DFT results

| Compound | Space group | Theory | Tuned share of exact exchange at short range [%] | Spread of the Wannier function that it's tuned on [Å²] |
|---|---|---|---|---|
| orthorhombic Mg₃MoN₄ | Pmn2₁ | an optimally tuned hybrid (PBE-based) | 18.1 | 1.67 |
| LiGaS2 | Pna21 | an optimally tuned hybrid (PBE-based) | 33.5 | 1.91 |
| monoclinic Bi₂Zr₄O₁₁ | C2/c | an optimally tuned hybrid (PBE-based) | 25.1 | 1.15 |
| hexagonal Bi₂Si₃O₉ | P6₃/m | an optimally tuned hybrid (PBE-based) | 29.8 | 0.90 |
| β-AgVO₃ | Cm | an optimally tuned hybrid (PBE-based) | 38.7 | 0.86 |
| schmitterite (UTeO5) | Pbcm | an optimally tuned hybrid (PBE-based) | 22.9 | 0.97 |
| tetragonal Ag₂ZnSiTe₄ | I-4 | an optimally tuned hybrid (PBE-based) | 31.9 | 3.18 |
| triclinic Sr₂La₈SnSi₅O₂₆ | P1 | an optimally tuned hybrid (PBE-based) | 24.7 | 1.24 |
| tetragonal Tl₂CdSnTe₄ | I-42m | an optimally tuned hybrid (PBE-based) | 25.2 | 5.07 |
| Ba2Ta2O7 | Cmcm | an optimally tuned hybrid (PBE-based) | 24.9 | 1.43 |
| tetragonal KAg₂PS₄ | I-42m | an optimally tuned hybrid (PBE-based) | 30.4 | 3.04 |
| tetragonal ordered BeTe₀.₅Se₀.₅ | I-42d | an optimally tuned hybrid (PBE-based) | 36.2 | 2.88 |
| tetragonal ordered Ge₀.₅Si₀.₅S₂ | I-4 | an optimally tuned hybrid (PBE-based) | 30.1 | 1.93 |
| BaZnO2 | P3121 | an optimally tuned hybrid (PBE-based) | 24.3 | 1.55 |
| chalcopyrite AgAlS₂ | - | an optimally tuned hybrid (PBE-based) | 32.2 | 2.08 |
| Tl2GeTeO6 | R3 | an optimally tuned hybrid (PBE-based) | 48.8 | 2.16 |
| InVO4 | I41/amd | an optimally tuned hybrid (PBE-based) | 19.8 | 1.16 |
| zircon-type YAsO₄ | I4₁/amd | an optimally tuned hybrid (PBE-based) | 30.1 | 1.79 |
| ferroelectric LiNbO₃ | R3c | an optimally tuned hybrid (PBE-based) | 23.4 | 1.10 |
| orthorhombic AsPO₅ | P2₁2₁2₁ | an optimally tuned hybrid (PBE-based) | 27.5 | 0.83 |
| monoclinic YScSi₂O₇ | C2 | an optimally tuned hybrid (PBE-based) | 32.7 | 0.92 |
| monoclinic Cu₂ZnSiTe₃S | Cm | an optimally tuned hybrid (PBE-based) | 30.8 | 3.13 |
| Ag2BeSiTe4 | I-4 | an optimally tuned hybrid (PBE-based) | 32.2 | 3.13 |
| orthorhombic Ca₂CdAs₂ | Cmc2₁ | an optimally tuned hybrid (PBE-based) | 26.9 | 3.35 |